First-principles data

## CaSnTi₂O₆ (calcium tin titanium oxide) (P4/mmm)
PBEsol+U results
remark: doubtful
direction-averaged hole mass mh (harmonic mean): 0.783 m₀

## Lu₂N₄O₃Si₃ (P4̄2₁m)
PBE results
direction-averaged hole mass mh (harmonic mean): 1.573 m₀
Hill shear modulus: 89.93 GPa
VRH-averaged elastic modulus E: 226.4 GPa
C11: 294.4 GPa
C12: 122.7 GPa

## S₃Se₇Sn₅ (Cm)
r2SCAN+rVV10 results
remark: doubtful
direction-averaged hole mass mh (harmonic mean): 0.710 m₀

## defect chalcopyrite zinc thiogallate (I4̄), -1% uniaxial strain along [100]
GLLB-SC results
direction-averaged hole mass mh (harmonic mean): 0.668 m₀

## Mg2SnS4 (Pnma), +2.4% uniaxial strain along [010], other dimensions held
LDA results
direction-averaged hole mass mh (harmonic mean): 0.903 m₀

## AlB₇P₈ (P6̄m2)
rev-vdW-DF2 results
direction-averaged hole mass mh (harmonic mean): 0.463 m₀

## HgLiO₄P (Pnma)
r²SCAN results
direction-averaged hole mass mh (harmonic mean): 1.785 m₀

## LaBi₂FeO₆ (lanthanum bismuth iron oxide) (R3), at 10 GPa
PBEsol results
remark: doubtful
direction-averaged hole mass mh (harmonic mean): 2.209 m₀

## SSeW, sheet
PW91 results
direction-averaged hole mass mh (harmonic mean): 0.466 m₀

## ZnGaS2Cl (P2/m)
PBE results
direction-averaged hole mass mh (harmonic mean): 0.851 m₀

## RbCl (rubidium chloride) (Fm3̄m), on the lattice of KCl
PBE results
remark: doubtful
direction-averaged hole mass mh (harmonic mean): 1.380 m₀

## KLiTa₂O₆ (potassium lithium tantalum oxide) (R3), +3% uniaxial strain along [0001], other dimensions held
PBE results
direction-averaged hole mass mh (harmonic mean): 1.670 m₀

## PbSSeSn, sheet
LDA results
direction-averaged hole mass mh (harmonic mean): 0.169 m₀

## ClI₃Li₄ (P3m1)
PBE+D3(BJ) results
direction-averaged hole mass mh (harmonic mean): 1.103 m₀

## InAl₃N₄ (indium aluminum nitride) (Cm), -0.5% uniaxial strain along [001]
PBE+D3(BJ) results
remark: doubtful
direction-averaged hole mass mh (harmonic mean): 0.852 m₀

## ScInY₂O₆ (scandium indium yttrium oxide) (R3), -3% biaxial strain in the (10-10) plane, other dimensions held
PBEsol results
remark: doubtful
direction-averaged hole mass mh (harmonic mean): 2.574 m₀
energy relative to the unstrained structure: 26.69 meV atom⁻¹

## TiSiO₄ (titanium orthosilicate) (P2/c), at 16 GPa
rVV10 results
remark: doubtful
direction-averaged hole mass mh (harmonic mean): 1.553 m₀

## Ge2BiGaS5 (P3m1), at 1.5 GPa
rev-vdW-DF2 results
remark: doubtful: the gap is so narrow that the bands may be inverted
direction-averaged hole mass mh (harmonic mean): 0.407 m₀

## SnPbO₂ (tin lead oxide) (Cm)
rev-vdW-DF2 results
direction-averaged hole mass mh (harmonic mean): 1.543 m₀

## Ca₂TiSnO₆ (calcium titanium tin oxide) (P4mm)
r²SCAN results
remark: doubtful
direction-averaged hole mass mh (harmonic mean): 1.592 m₀

## InAl₄Sb₅ (indium aluminum antimonide) (Cm)
PBEsol results
direction-averaged hole mass mh (harmonic mean): 0.151 m₀

## BaAlGaO3H2 (P-62c)
PBEsol results
direction-averaged hole mass mh (harmonic mean): 1.125 m₀

## Cd₃MnTe₄ (cadmium manganese telluride) (Pmm2)
PBE results
direction-averaged hole mass mh (harmonic mean): 0.258 m₀
largest local spin magnetic moment μ_spin: 4.597 μB

## SrAl₂TiO₆ (strontium aluminum titanium oxide) (I4̄2m)
PBE+U results
direction-averaged hole mass mh (harmonic mean): 1.040 m₀

## In₃Ga₂AlP₆ (indium gallium aluminum phosphide) (Cm), on the lattice of In3Ga2AlAs6
r²SCAN results
direction-averaged hole mass mh (harmonic mean): 0.160 m₀

## M'-type yttrium tantalate, at 15 GPa
PBE results
direction-averaged hole mass mh (harmonic mean): 1.870 m₀

## MgZn₂O₃ (magnesium zinc oxide) (P3m1), at 16 GPa
r²SCAN results
remark: doubtful
direction-averaged hole mass mh (harmonic mean): 0.780 m₀

## Cd₂ZnSe₃ (cadmium zinc selenide) (Imm2), on the lattice of Cd2ZnS3
PBE results
direction-averaged hole mass mh (harmonic mean): 0.206 m₀

## CdMnTi₂O₆ (cadmium manganese titanium oxide) (R3)
LDA results
remark: doubtful
direction-averaged hole mass mh (harmonic mean): 2.505 m₀

## Bi₂GeTe₄, sheet
PBE results
direction-averaged hole mass mh (harmonic mean): 0.509 m₀

## KScHf2O6 (Amm2)
r2SCAN+D3(BJ) results
direction-averaged hole mass mh (harmonic mean): 1.815 m₀

## Mg₂CdZn₃O₆ (magnesium cadmium zinc oxide) (Cm), +1% biaxial strain in the (001) plane, other dimensions held
PBEsol results
remark: doubtful
direction-averaged hole mass mh (harmonic mean): 0.633 m₀